compound  space group  system  method  result
Sc4RuCu2Ga  #166  -  WC  density of states within about 0.4 eV of the Fermi energy 0.619 states/eV per atom
V2NiSi2  #12  Fe incorporated on the Ni sublattice, 1 of 6 replaced  DFT-LDA  density of states within about 0.4 eV of the Fermi energy 0.728 states/eV per atom
Ir7Co  #225  Cu incorporated on the Co sublattice, 1 of 4 replaced  GGA-PBEsol  density of states within about 0.4 eV of the Fermi energy 1.067 states/eV per atom; spin polarization near EF 8.83 %; largest atomic spin magnetic moment 1.724 μB
MnCo3PtNi3  #25  Cu incorporated on the Co sublattice (next to 4 Co, 2 Mn, 4 Ni and 2 Pt), 1 of 12 replaced  r²SCAN  density of states within about 0.4 eV of the Fermi energy 0.804 states/eV per atom; spin polarization near EF -60.79 %; net spin magnetisation per cell 45.77 μB; largest atomic spin magnetic moment 3.611 μB
B2 VRu  -  Hf incorporated on the Ru sublattice, 25% Hf-doped  HISS  density of states within about 0.4 eV of the Fermi energy 0.534 states/eV per atom
Fe4IrCoGe2  #115  -  r²SCAN  density of states within about 0.4 eV of the Fermi energy 0.557 states/eV per atom; spin polarization near EF -27.87 %; largest atomic spin magnetic moment 2.938 μB
Y2MnNi4P3  #115  neutral Ni vacancy (site 2 of 3), 40-atom simulation cell  r²SCAN  density of states within about 0.4 eV of the Fermi energy 0.511 states/eV per atom; spin polarization near EF 1.55 %; net spin magnetisation per cell 16.21 μB; largest atomic spin magnetic moment 3.667 μB
Nb2MoCrN4  C2/m  -  r²SCAN  density of states within about 0.4 eV of the Fermi energy 0.191 states/eV per atom; largest atomic spin magnetic moment 2.402 μB
palladium ditelluride (PdTe2)  #62  neutral interstitial C atom, 24-atom simulation cell  HSE  density of states within about 0.4 eV of the Fermi energy 0.327 states/eV per atom
Ru2Al3  #139  W incorporated on the Ru sublattice, 1 of 10 replaced  r²SCAN  density of states within about 0.4 eV of the Fermi energy 0.280 states/eV per atom
YSc2InN  #10  W incorporated on the Sc sublattice, 1 of 12 replaced  optB88-vdW  density of states within about 0.4 eV of the Fermi energy 0.514 states/eV per atom
BaZnAlSi2  I-4m2  neutral Ba vacancy, 25-atom cell  HSE  density of states within about 0.4 eV of the Fermi energy 0.234 states/eV per atom